Calculated properties

Q: What does hybrid DFT (HSE06) give for the lithium interstitial (Li<sub>i</sub>) in rutile SnO<sub>2</sub> (space group P4<sub>2</sub>/mnm, no. 136) (charge +1)?
A: The Li self-force constant along the softest principal axis is 3.4 eV/Å², the middle eigenvalue of the on-site force-constant matrix of Li is 11.8 eV/Å² and the on-site IFC of Li (stiffest axis) is 11.8 eV/Å².

Q: What does hybrid DFT (HSE06) give for Li on Ga's site in wurtzite GaN (space group P63mc) (neutral, 2 unpaired electrons) (remark: from a small supercell, whose images affect the defect strongly; rough, as its distortion may be an artifact of one k-point)?
A: The Li self-force constant along the softest principal axis is 2.4 eV/Å², the middle eigenvalue of the on-site force-constant matrix of Li is 4.2 eV/Å² and the on-site IFC of Li (stiffest axis) is 6.8 eV/Å².